{"compound": "Ag4Zn5Al", "space_group": "P4/mmm", "system": "(101) surface, 11.0 Å film", "method": "HSE06", "density of states within about 0.2 eV of the Fermi level [states/eV per atom]": 0.228}
{"compound": "HfZr2Se2Te4", "space_group": "Cm, No. 8", "method": "GAM", "density of states within about 0.2 eV of the Fermi level [states/eV per atom]": 0.233}
{"compound": "V3S2", "space_group": "I4/mmm", "system": "sheet, 1 layer", "method": "r2SCAN+rVV10", "remark": "doubtful", "density of states within about 0.2 eV of the Fermi level [states/eV per atom]": 0.556}
{"compound": "Np", "space_group": "P4/nmm, No. 129", "system": "(100) surface, 9.1 Å thin film", "method": "MS-B86bl", "density of states within about 0.2 eV of the Fermi level [states/eV per atom]": 2.873}
{"compound": "ScCuB", "space_group": "Cmcm", "method": "r2SCAN", "density of states within about 0.2 eV of the Fermi level [states/eV per atom]": 0.326}
{"compound": "scandium palladium arsenide ScPd7As2", "space_group": "I4/mmm, No. 139", "system": "(100) surface, 4.0 Å thin film", "method": "HISS", "density of states within about 0.2 eV of the Fermi level [states/eV per atom]": 0.313}
{"compound": "intermetallic RhPt3", "space_group": "P4/mmm, No. 123", "method": "PBEsol", "density of states within about 0.2 eV of the Fermi level [states/eV per atom]": 1.817, "mean Fermi velocity [10⁵ m/s]": 3.355}
{"compound": "vanadium rhodium antimonide VRhSb", "space_group": "F-43m, No. 216", "method": "WC", "density of states within about 0.2 eV of the Fermi level [states/eV per atom]": 0.898, "mean Fermi velocity [10⁵ m/s]": 1.653, "spin polarisation near the Fermi level [%]": 99.64, "largest spin moment on one atom [μB]": 0.994}
{"compound": "intermetallic Ru2CoNi2Al3", "space_group": "R3m, No. 160", "system": "(11-20) surface, 8.2 Å thin film", "method": "r2SCAN", "density of states within about 0.2 eV of the Fermi level [states/eV per atom]": 0.521, "spin polarisation near the Fermi level [%]": -23.17, "largest spin moment on one atom [μB]": 2.228}
{"compound": "intermetallic Sr4Zn", "space_group": "I4/m, No. 87", "method": "PBEsol", "density of states within about 0.2 eV of the Fermi level [states/eV per atom]": 1.218}
{"compound": "lanthanum copper silicide La2CuSi", "space_group": "R3m, No. 160", "method": "PBEsol", "density of states within about 0.2 eV of the Fermi level [states/eV per atom]": 0.657, "mean Fermi velocity [10⁵ m/s]": 3.843, "shear modulus (Hill average) [GPa]": 31.97, "Young's modulus (Hill average) [GPa]": 79.98, "elastic constant C11 [GPa]": 128.7, "elastic constant C12 [GPa]": 35.15}
{"compound": "intermetallic Hf2Ni4ZnAl", "space_group": "P-3m1, No. 164", "system": "(11-20) surface, 10.1 Å thin film", "method": "r2SCAN+rVV10", "density of states within about 0.2 eV of the Fermi level [states/eV per atom]": 0.633}
{"compound": "intermetallic Ni2Cu13", "space_group": "P-1, No. 2", "system": "(010) surface, 10.7 Å thin film", "method": "vdW-DF2", "density of states within about 0.2 eV of the Fermi level [states/eV per atom]": 0.388}
{"compound": "intermetallic La2NiAgZn", "space_group": "P2_1/m, No. 11", "system": "(001) surface, 6.9 Å thin film", "method": "r2SCAN", "density of states within about 0.2 eV of the Fermi level [states/eV per atom]": 0.830}
{"compound": "intermetallic Mg3Y2", "space_group": "P4/mmm, No. 123", "system": "(110) surface, 5.3 Å thin film", "method": "HSEsol", "density of states within about 0.2 eV of the Fermi level [states/eV per atom]": 0.688}
{"compound": "LaPd2GeSb", "space_group": "P4/nmm, No. 129", "system": "(110) surface, 8.9 Å thin film", "method": "mBEEF", "density of states within about 0.2 eV of the Fermi level [states/eV per atom]": 0.559}